Simulation summary

Q: What does r²SCAN give for VCaH4 [P4/mmm]?
A: The magnetic moment per atom is 0.00 Bohr magnetons per atom.

Q: What does r²SCAN+rVV10 give for NaRb2P [P63/mmc]?
A: The formation enthalpy is -0.37 eV atom⁻¹.

Q: What does PBEsol+DMFT at 600 K, paramagnetic give for Mn2As2O5 [C2] (double counting: following, kelvin: 600)?
A: The PM-phase electronic gap within DMFT is 4.3 eV, the largest persistent on-site moment along one axis in the paramagnetic DMFT solution is 4.8 μB and the largest instantaneous local magnetic moment along one axis from DMFT is 4.85 μB.

Task: estimate the r²SCAN result for BaNa12Cs4 [P-6m2].
Answer: largest atomic magnetic moment 0.24 μB, magnetisation μ0M 0.02 T and abs((N_↑ − N_↓)/(N_↑ + N_↓)) at EF 0.0 %

Task: estimate the r²SCAN result for CdPt3 [Pm-3m].
Answer: density 18.05 g/cc, cohesive energy (E_coh) 4.77 eV atom⁻¹ and density of states at the Fermi level 0.99 per eV per atom

Q: What does HSE06 give for SrBeO2 [Cmce]?
A: The calculated band gap is 6.09 eV.

Task: estimate the PBE result for InPtEu [Pnma].
Answer: magnetic moment per atom 0.00 Bohr magnetons per atom

Task: estimate the HSE06 result for CsMnF4 [Pbam].
Answer: calculated band gap 3.58 eV